Calculations on the (021) surface of Ir32PdIn15B32 [C2/m] with r2SCAN yield a surface energy of 1.73 J/m2.
With r2SCAN, we obtain for Tm₂MgGe₂ [P4/mbm, #127] (remark: 4f moments left out) a net magnetic moment of 0.00 μB/atom.